{"formula": "Mg₂Ca₆Sr", "sg": "No. 123", "case": "substitutional Y impurity at the Ca site (Y_Ca) (site 2 of 3), 1 in 24", "xc": "r²SCAN", "a-axis lattice constant [Å]": 5.266, "unit-cell parameter c [Å]": 13.20, "doped-site bond distance d_avg, averaged over the 12 nearest neighbours [Å]": 3.845, "change in average atomic volume [%]": -0.897}
{"formula": "GeSe2", "sg": "C2/m", "xc": "r²SCAN+D3(BJ)", "computed widest band gap in the vicinity of the Fermi level [eV]": 1.216, "computed energy gap between occupied and unoccupied states [eV]": 1.216, "experiment": "GeSe2 (amorphous, glass): optical gap 2.24 eV (approximate)"}
{"formula": "Pb₆Se₅Te(010) slab", "sg": "No. 12", "case": "13.1 Å film", "xc": "PBEsol", "ionisation energy [eV]": 4.7}
{"formula": "Ga₃ZnCo₄(11-20) slab", "sg": "No. 166", "case": "10.0 Å film", "xc": "PBEsol", "E_surf [J/m2]": 2.0}
{"formula": "ordered Cd₀.₈Zn₀.₂S", "sg": "No. 44", "xc": "r²SCAN", "volume [Å³/atom]": 24}
{"formula": "TiZrAs₂Te₂(100) slab", "sg": "No. 44", "case": "7.2 Å film", "xc": "TM", "density of states N(E) averaged over approximately EF ± 0.2 eV [states/eV per atom]": 0.493}
{"formula": "PdPt₃Fe₄", "sg": "No. 2", "xc": "HSE12s", "computed energy gap [eV]": 0.0}
{"formula": "Ni₅Pd₄", "sg": "No. 139", "xc": "HSE06", "magnetization M [μ_B/atom]": 0.6}
{"formula": "SrPt2As2", "sg": "P21/c", "case": "(001) surface, 13.3 Å film", "xc": "PBEsol", "density of states N(E) averaged over approximately EF ± 0.4 eV [states/eV per atom]": 0.456}
{"formula": "PtPd₃Ge₂", "sg": "No. 15", "case": "substitutional Si impurity at the Ge site (Si_Ge), 1 in 8", "xc": "PET-OMAD-S (machine-learned potential)", "ΔE_sub [eV]": -0.6}
{"formula": "Hf2TiMoN2", "sg": "Amm2", "xc": "r²SCAN+D3(BJ)-ATM+SOC", "volume [Å³/atom]": 14}
{"formula": "CaMgY2", "case": "(110) film, about 8 Å thick (on the ordered crystal's own axes), with Na for the outermost Ca", "xc": "PBEsol", "mean nearest-neighbour (NN) spacing [Å]": 3.270, "thickness between the outermost atoms [Å]": 5.478, "first-neighbor distance from a substitutional site to the film's host atoms [Å]": 3.731}
{"formula": "Pt₃RhNb", "case": "slab cut parallel to the (001) plane, about 8 Å thick ({110} on the underlying tetragonal axes), with Ta for the outermost Nb", "xc": "HSEsol", "computed energy gap [eV]": 0.0}
{"formula": "D019 Ti3In", "sg": "P63/mmc", "case": "As substituting for In, 16.7% As", "xc": "rSCAN", "density of states N(E) averaged over approximately EF ± 0.4 eV [states/eV per atom]": 1.060}
{"formula": "NaH₂I", "sg": "No. 11", "xc": "HSE06+D3(BJ)", "computed widest band gap in the vicinity of the Fermi level [eV]": 5.648, "computed energy gap between occupied and unoccupied states [eV]": 5.648}
{"formula": "In₆Ir₄Ba", "case": "slab cut parallel to the (001) plane, about 10 Å thick (on the ordered crystal's own axes), with Al for the outermost In", "xc": "optB88-vdW", "workfunction [eV]": 4.1}